We ran r2SCAN+rVV10 on Ta in place of Hf paired with N in place of O at the 180° domain wall on (010) in polar orthorhombic (Pca21) HfO2 (Pbca-type wall reversing the tetragonal pattern but keeping polar-layer registry, q = 0 complex involving a 3-coordinate O site, at (0, 0, 0) and (0.25, -0.25, -0.25) in the paraelectric parent cell, one per 53 Å² of wall) (remark: not checked against measurements) and found that its binding energy to the wall (positive if they attract) is -0.004 eV and its size of its energy difference between the two domains is 0.426 eV.

When Sc on Ga's site next to a vacancy of Ga in wurtzite GaN [P63mc] (net spin 3 μB at charge 0 and 2 μB at charge -1) is calculated with DFT-HSE06 (remark: the spin is unsure), the transition level above valence band (0/-1) is 1.32 eV and the transition level below conduction band (0/-1) is 1.89 eV.

We ran PBE0-D3(BJ)//ωB97X-D3(BJ) on the gas-phase abstraction Pt(CH3)2(cod) + Cl → Pt(cyclo[CH2CH2CHCHCH2CHCHCH])(CH3)2 + HCl (cod: 1,5-cyclooctadiene) (remark: the same calculation in ωB97M-V missed its lab check on transition metals' reaction enthalpies) and found that its reaction enthalpy at 298 K is -64.5 kJ/mol.

When an O atom (bonded to 1 In and 3 Ga; 3.57 Å from the defect) at an O vacancy holding two H (charge 0; as two H on metals; the missing O was bonded to 3 In and 1 Zn; nearest metals Zn at 1.9 Å, In at 2.2 Å, In at 2.2 Å, In at 2.3 Å and Ga at 3.1 Å) in a-InGaZnO$_4$ (cooling rate 3 K/ps) is calculated with DFT-r2SCAN (remark: not checked against measurements; a learned potential made the glass; with the core hole its sign may differ), the initial-state O 1s binding-energy shift (relative to its element's mean in the defect-free film) is -0.21 eV and the initial-state O 1s binding-energy shift (relative to the same atom without the defect) is 0.03 eV.

We ran DFT-PBEsol on a Rh dopant on a Ti site (RhTi) in C54-titanium disilicide (remark: not checked against measurements) and found that its relaxation volume is -4.1 Å³, its slope of the formation energy with tensile biaxial strain in the (001) plane is 71 meV/% and its slope of the formation energy with tensile strain under uniaxial stress along [100] is 45 meV/%.

We ran rev-vdW-DF2 on the band of the bend of OH bonded to Si (mixed with the Si-O stretch of OH bonded to Si; the lower in wavenumber of 2 such; 3 modes per cell) at the reacting site before the step O-H* + Si(nPr)Cl3 → O-SiCl3* + C3H8 on α-cristobalite SiO$_2$(101) with a single-silanol density of 4.9 nm⁻² (A$_{cell}$ = 1.6 nm²) (remark: not checked against measurements) and found that its infrared intensity (per cell, field normal to the surface) is 190 km/mol.

We ran r2SCAN+rVV10//rev-vdW-DF2 on RuH$_2$(PF$_3$)$_2$* dissociation into RuH$_2$(PF$_3$)* and PF$_3$* on Ru(0001) (remark: the same calculation in rev-vdW-DF2 missed its lab check; a ligand is bound by another atom than usual; an earlier saddle may be higher) and found that its activation barrier from the adsorbed reactant is 0.45 eV.

We ran TASK on an O vacancy with added NH near the a-Al$_2$O$_3$/a-InGaZn$_4$O$_7$ interface (in the amorphous Al$_2$O$_3$, 0.1 Å away from interface 1) (remark: one site in one model; a metastable level in HSE06; the passivant doesn't stay bonded at the defect; the same calculation in HSE06 missed its lab check) and found that its transition level above valence band of amorphous InGaZn4O7 (+1/0) is 0.13 eV.

When Hf on Si's site next to Mg on Si's site in β-Si3N4 [P63/m] (charge 0, C1 symmetry, local vibrational mode: the 3rd highest of 4, mostly of atoms other than the defect's Mg, in a phonon gap) is calculated with DFT-r2SCAN (remark: its lab check passed, but had no case like this), the harmonic wavenumber is 789 cm-1, the harmonic wavenumber (²⁶Mg in place of ²⁴Mg at the defect's Mg) is 787 cm-1 and the harmonic wavenumber (¹⁵N in place of ¹⁴N at an N 1.92 Å from the defect's Mg) is 771 cm-1.

We ran DFT-r2SCAN on the H–H complex ($\mathrm{H_{i}}$–$\mathrm{H_{i}}$) in α-aluminum(III) oxide (charge +2, C1 symmetry, local vibrational mode: the 3rd highest of 6, a bend or wag of H across its bond to O) and found that its share of the mode's kinetic energy (on one of the defect's two H) is 0.86, its share of the mode's kinetic energy (on the other of the defect's two H) is 0.09, its share of the mode's kinetic energy (on an O 0.99 Å from the defect's H) is 0.03 and its angle of the motion from the c axis (for one of the defect's two H) is 56 degrees.

We ran HSE06 ΔSCF on r2SCAN+rVV10 geometries on a Br atom (in Br2Hf; bonded to Hf) of the adsorbed product of the step O-H* + O-HfBr3* → (O)2HfBr2* + HBr (earlier: HfBr4 binds at O-H and loses Br as HBr) on hydroxylated m-HfO$_2$(-111) slab with 2.3 singly coordinated and 2.3 bridge-bonded OH groups per nm² of surface (0.76 nm⁻² coverage) (remark: its lab check passed, but had no case like this; the product may have lower forms) and found that its core-level Br 3d5/2 binding energy (from the vacuum level of the adsorbate-free surface, calibrated to one measured line) is 73.92 eV.

We ran harmonic transition-state theory on r2SCAN+rVV10//rev-vdW-DF2 on CH$_3$N(C)CH$_2$CH(CH$_3$)O* + O* → CH$_3$N(C)CH$_2$CH(CH$_2$)O* + OH* on Ni(111) (remark: the same calculation in rev-vdW-DF2 missed its lab check on barriers) and found that its log10 of the forward rate constant in s⁻¹ (200 °C, per site at unit coverages) is -3.9, its log10 of the forward rate constant in s⁻¹ (300 °C, per site at unit coverages) is -1.0, its log10 of the forward rate constant in s⁻¹ (400 °C, per site at unit coverages) is 1.1 and its log10 of the backward rate constant in s⁻¹ (300 °C, per site at unit coverages) is 4.3.

We ran B3LYP-D4/C-PCM with 12 explicit outer waters on [VF$_7$]²⁻(aq) (heptacoordinate PBP geometry, S = 0) and found that its mean bond length from V to F is 1.865 Å, its number of hydrogen bonds donated to the outer waters is 0.00 and its number of hydrogen bonds accepted from the outer waters is 6.

When the gas-phase reaction SnH3(NMe2) → SnH4 + MeN=CH2 is calculated with transition-state theory on ωB97M(2)//PBE0-D3(BJ) (remark: not checked against measurements), the log10 of the high-pressure rate constant in s⁻¹ (200 °C) is -16.8, the log10 of the high-pressure rate constant in s⁻¹ (300 °C) is -11.5 and the log10 of the high-pressure rate constant in s⁻¹ (400 °C) is -7.8.

We ran DFT-r2SCAN on a Ga atom (bonded to 4 O; 2.93 Å from the defect) at interstitial H (charge -1; as H on metal; nearest metals Ga at 1.6 Å, In at 2.1 Å, Ga at 2.9 Å, Ga at 3.3 Å and Ga at 3.7 Å) in non-crystalline In–Ga–Zn oxide with [In]:[Ga]:[Zn] = 2:1:1 (remark: such values missed their lab check; a learned potential made the glass; usually not the lowest form at this charge; includes a lasting rearrangement of the glass) and found that its quadrupole coupling C_Q of ⁷¹Ga is -25.4 MHz and its field-gradient asymmetry η is 0.57.

We ran r2SCAN+rVV10 on a free-standing (110) film of 18 cation layers cut from anatase (I41/amd) TiO2 (bare) (remark: not checked against measurements) and found that its mean bond length in cation layer 1 (counted from the surface, mean of both faces) is 1.812 Å, its mean bond length in cation layer 2 (counted from the surface, mean of both faces) is 1.958 Å, its mean bond length in cation layer 3 (counted from the surface, mean of both faces) is 1.930 Å, its mean bond length in cation layer 4 (counted from the surface, mean of both faces) is 1.951 Å, its mean bond length in cation layer 5 (counted from the surface, mean of both faces) is 1.941 Å and its mean bond length in cation layer 6 (counted from the surface, mean of both faces) is 1.947 Å.